| formula | system | functional | E_form (EF at midgap) [eV] |
|---|---|---|---|
| CuAu-ordered InCuS2 | vacancy on the Cu sublattice, under the most favorable growth conditions for the defect | r2SCAN with HSE06 band edges | 0.28 |